Computed values

* orthorhombic AlGaN2(110) [wurtzite (10-10)]/trigonal hafnium disulfide (0001): r2SCAN+rVV10 work of separation 0.42 J/m², shortest distance across 2.57 Å, interface dipole 0.20 eV
* a-Al2O3 with a largely disordered Tl3Cr overlayer, interfacial oxygen 4.5 nm⁻²: r2SCAN with HSE06 band edges (remark: a learned potential made the glass; doubtful) hole barrier 3.514 eV
* a-SiO2 with a Co3Rh overlayer: r2SCAN with HSE06 band edges (remark: a learned potential made the glass; doubtful) hole barrier 4.906 eV
* orthorhombic potassium trisulfide (010)/cubic magnesium sulfide (100): r2SCAN+rVV10 work of separation 0.52 J/m², shortest distance across 2.75 Å, interface dipole -2.06 eV
* junction between In0.125Ga0.875As0.75Sb0.25 and MgS1−xTex (x = 0.4375), (110) orientation, at the in-plane lattice constant of InP: HSE06 with spin–orbit coupling hole barrier from the first layer into the second 1.298 eV, calculated first layer's gap 0.490 eV, calculated second layer's gap 2.817 eV
* ZrOs/3C-SiC(110) contact: DFT-r2SCAN interface energy 2.18 J/m²
* P4/mmm NbRu(101) on R-3m RbLaSe2(10-14): r2SCAN+rVV10 (remark: this method failed a lab check: work of separation) work of separation 1.52 J/m²
* titanium monosilicide/Ga2AsSb(110) contact: DFT-r2SCAN interface energy 1.01 J/m²
* scandium(0001) deposited on wurtzite-type aluminum nitride (11−20): r2SCAN+rVV10 with HSE06 band edges electron barrier 2.15 eV
* a-Zr0.8Ga0.2O1.9 on a molybdenum disulfide monolayer substrate: DFT-r2SCAN (remark: a learned potential made the glass; this method failed its lab check) insulator density 5.136 g/cm³, insulator's optical permittivity 4.244
* tetragonal barium trisulfide (001)/cubic lead selenide (100): r2SCAN+rVV10 work of separation 0.29 J/m², shortest distance across 3.16 Å, interface dipole 0.09 eV
* iridium(111) deposited on delafossite-type PtCoO2(01−12): r2SCAN+rVV10 work of separation 2.36 J/m², work of adhesion (at most twice the metal's surface energy) 2.36 J/m², contact angle 101 degrees, spacing 1.99 Å